amorphous InGaZnO$_{4}$ with a low mass density of 5.53 g cm⁻³, In atom (bonded to 5 O; 3.06 Å from the defect) at interstitial H (charge +1; as a hydroxyl; nearest metals In at 2.6 Å, Zn at 2.7 Å, In at 2.8 Å, Ga at 3.0 Å and In at 3.1 Å); LAK on r2SCAN geometries (remark: such values missed their lab check, which had only other elements; a learned potential made the glass); quadrupole coupling C_Q of ¹¹⁵In -224 MHz